We ran DFT-LDA on TaRu2In (space group Fm-3m) (+2.25% shear strain between [110] and [001]) and found that its computed band-gap energy is 0.00 eV.
We ran DFT-LDA on Ba2Rh2Zn (space group C2/c) and found that its computed band-gap energy is 0.00 eV.
When tetragonal Pt4Co5 (space group I4/mmm, #139) is calculated with DFT-LDA, the computed band-gap energy is 0.00 eV.
When tetragonal NiCa2N2 (space group I4/mmm, #139) is calculated with HSEsol, the computed band-gap energy is 2.35 eV.
We ran HSE on IrAlO4 (space group Cmmm) and found that its computed band-gap energy is 0.00 eV.
When orthorhombic Ni2LaGe (space group Cmcm, #63) (ε_biax = -0.8% in the (001) plane) is calculated with HSE, the computed band-gap energy is 0.00 eV.
We ran r²SCAN on tetragonal AgYSe2 (space group P-421m, #113) and found that its computed band-gap energy is 1.35 eV.
When unstrained In2Ge2O7 (C2/m) is measured, the band gap is 4.43 eV. When thortveitite-type indium germanate (space group C2/m, #12) (+1.5% [001]/[010] shear strain) is calculated with r²SCAN+D3(BJ), the computed band-gap energy is 2.69 eV.
When trigonal RuCoFeGe (space group P3m1, #156) (P3m1 atomic arrangement with 67% mixed pairs) is calculated with HSE, the computed band-gap energy is 0.00 eV.
We ran OFR2 on rhombohedral Ru4VSc3 (space group R-3m, #166) (ε_biax = -0.75% in the (0001) plane) and found that its computed band-gap energy is 0.00 eV.
When hexagonal CdAu5 (space group P-62m, #189) is calculated with DFT-LDA, the computed band-gap energy is 0.00 eV.
When stannite CdCu2SiTe4 (-4.5% biaxial (100) strain at constant perpendicular cell length) is calculated with SOGGA11-X, the computed band-gap energy is 3.10 eV.
We ran GGA-PBEsol on rhombohedral Cu2Pb3SSe4 (space group R3m, #160) and found that its computed band-gap energy is 0.00 eV.
Measurements on unstrained BN (hexagonal, P63/mmc) find a band gap of 6.4 eV (approximate). We ran SCAN on hexagonal boron nitride (under uniaxial strain of +1.5% in the [1-100] direction) and found that its computed band-gap energy is 3.96 eV.
We ran r²SCAN+D3(BJ) on monoclinic C10H4Bi2S2 (space group P21/c, #14) and found that its computed band-gap energy is 0.00 eV.
When tetragonal InAlAgLiS4 (space group I-4, #82) (+1.5% [001]/[100] shear strain) is calculated with GW (G₀W₀@HSE06), the computed band-gap energy is 3.56 eV.